Simulation summary

PtTe₂Cl₆ in P1̄ by r2SCAN+D4 → formation energy per atom -0.67 eV atom⁻¹
arsenic(V) fluoride in I4 by r2SCAN+rVV10 → formation energy per atom -2.24 eV atom⁻¹
CaHg2CdF6 in P4/nmm by GGA-PBEsol → formation energy per atom -2.27 eV atom⁻¹
NaMgH₂ in P4/mmm by r²SCAN → formation energy per atom -0.12 eV atom⁻¹